VMn<sub>3</sub>Se<sub>6</sub> [R3, rhombohedral]
functional: GGA-PBEsol
remark: not the ground state; doubtful
near-Fermi-level density of states (DOS, window half-width ≈ 0.4 eV): 0.777 states/eV per atom
degree of spin polarisation around E<sub>F</sub>: -15.12 %
highest spin moment of any atom: 2.905 Bohr magnetons

Fe2P-type Pt2Ge [P-62m], Pd substituting for Pt (10-fold site), 8.33% Pd
functional: optPBE-vdW
remark: doubtful
near-Fermi-level density of states (DOS, window half-width ≈ 0.4 eV): 0.275 states/eV per atom

Ca<sub>2</sub>MgCu<sub>3</sub>As<sub>4</sub> [P-4m2, tetragonal]
functional: AM05
near-Fermi-level density of states (DOS, window half-width ≈ 0.4 eV): 0.147 states/eV per atom

TiNb<sub>3</sub> [P4/mmm, tetragonal], Sc substituting for Nb (next to 4 Nb and 4 Ti), doped with 16.7% scandium
functional: r²SCAN
near-Fermi-level density of states (DOS, window half-width ≈ 0.4 eV): 1.427 states/eV per atom

PdCuSn<sub>4</sub> [Fmmm, orthorhombic], Ag substituting for Cu, 1-in-4 replacement
functional: HSE12
near-Fermi-level density of states (DOS, window half-width ≈ 0.4 eV): 0.326 states/eV per atom

HfTi<sub>4</sub>C<sub>5</sub> [R-3m, rhombohedral], neutral vacancy on the C sublattice (site 1 of 3), 40-atom supercell
functional: r2SCAN+SOC
near-Fermi-level density of states (DOS, window half-width ≈ 0.4 eV): 0.176 states/eV per atom

Nb<sub>2</sub>CN [P3m1, trigonal]
functional: rVV10
near-Fermi-level density of states (DOS, window half-width ≈ 0.4 eV): 0.400 states/eV per atom

Ga<sub>5</sub>AlN<sub>5</sub>As [Cm, monoclinic], O substituting for N (site 3 of 5), 1-in-15 replacement
functional: r²SCAN
near-Fermi-level density of states (DOS, window half-width ≈ 0.4 eV): 0.069 states/eV per atom

Pt3Al [I4/mcm], Mg substituting for Al, 25% Mg
functional: DFT-LDA
near-Fermi-level density of states (DOS, window half-width ≈ 0.4 eV): 0.638 states/eV per atom

Zr<sub>3</sub>PtNiAuZn<sub>3</sub> [P3, trigonal], neutral Au-on-Zr antisite defect, 27-atom supercell
functional: DFT-LDA
near-Fermi-level density of states (DOS, window half-width ≈ 0.4 eV): 0.614 states/eV per atom

VPt<sub>3</sub>SSe<sub>7</sub> [Pm, monoclinic], neutral S-on-Pt antisite defect (site 2 of 3), 24-atom supercell
functional: r²SCAN
near-Fermi-level density of states (DOS, window half-width ≈ 0.4 eV): 0.251 states/eV per atom
degree of spin polarisation around E<sub>F</sub>: 44.66 %
net magnetic moment of the simulation cell (spin only): 2.782 Bohr magnetons
highest spin moment of any atom: 1.556 Bohr magnetons

Sc<sub>5</sub>C [R-3m, rhombohedral], P substituting for C, 1-in-4 replacement
functional: GGA-PBEsol
near-Fermi-level density of states (DOS, window half-width ≈ 0.4 eV): 1.343 states/eV per atom

Y6PAs5 [C2/m], Sr substituting for Y (site 1 of 2), 1 in 18
functional: GGA-PBEsol
near-Fermi-level density of states (DOS, window half-width ≈ 0.4 eV): 0.185 states/eV per atom

HfTi3Zr8N4 [C2/m]
functional: r²SCAN
near-Fermi-level density of states (DOS, window half-width ≈ 0.4 eV): 0.634 states/eV per atom
E<sub>mix</sub> (ref. HfZr<sub>2</sub>N and TiZr<sub>2</sub>N, both Immm): 7.109 meV/atom

Nb<sub>2</sub>Mo<sub>2</sub>S<sub>7</sub>Se [Pm, monoclinic], N substituting for S (site 2 of 7), 1-in-14 replacement
functional: DFT-LDA
near-Fermi-level density of states (DOS, window half-width ≈ 0.4 eV): 0.556 states/eV per atom

Hf2Ta2Se7Te [Pm]
functional: HSE06+D3(BJ)
near-Fermi-level density of states (DOS, window half-width ≈ 0.4 eV): 0.297 states/eV per atom

SrMg<sub>5</sub> [P6/mmm, hexagonal], neutral H in an interstitial position, 72-atom supercell
functional: HSE12s
near-Fermi-level density of states (DOS, window half-width ≈ 0.4 eV): 0.496 states/eV per atom

molybdenum phosphide (MoP) [P3m1, trigonal], Re substituting for Mo, 1-in-18 replacement
functional: HSE
near-Fermi-level density of states (DOS, window half-width ≈ 0.4 eV): 0.300 states/eV per atom

CaMgNiGe2 [I-4m2], Sc substituting for Ca, 1 in 5
functional: GGA-PBEsol
near-Fermi-level density of states (DOS, window half-width ≈ 0.4 eV): 0.392 states/eV per atom

Ru<sub>2</sub>NiCu [P4/mmm, tetragonal], Mn substituting for Cu, 1-in-9 replacement
functional: WC
near-Fermi-level density of states (DOS, window half-width ≈ 0.4 eV): 1.278 states/eV per atom
degree of spin polarisation around E<sub>F</sub>: -0.42 %
highest spin moment of any atom: 2.655 Bohr magnetons

Ba<sub>2</sub>Ir<sub>3</sub>O<sub>9</sub> [I23, cubic]
functional: r2SCAN+SOC
near-Fermi-level density of states (DOS, window half-width ≈ 0.4 eV): 0.483 states/eV per atom

Ta3WTi2C6 [P-1], neutral Ta vacancy (site 2 of 2), 24-atom cell
functional: DFT-LDA
near-Fermi-level density of states (DOS, window half-width ≈ 0.4 eV): 0.290 states/eV per atom

MnFe<sub>8</sub>Pt<sub>3</sub> [Cmmm, orthorhombic], neutral vacancy on the Pt sublattice (next to 10 Fe and 2 Mn), 24-atom supercell
functional: HSE12s
remark: not the ground state; doubtful: the run may have ended in a false, metastable or unconverged electronic or spin state
near-Fermi-level density of states (DOS, window half-width ≈ 0.4 eV): 0.273 states/eV per atom
degree of spin polarisation around E<sub>F</sub>: -30.80 %
net magnetic moment of the simulation cell (spin only): 61.72 Bohr magnetons
highest spin moment of any atom: 4.179 Bohr magnetons

Sc<sub>3</sub>NbPd<sub>12</sub> [P4/mmm, tetragonal]
functional: v2-sregTM
near-Fermi-level density of states (DOS, window half-width ≈ 0.4 eV): 0.431 states/eV per atom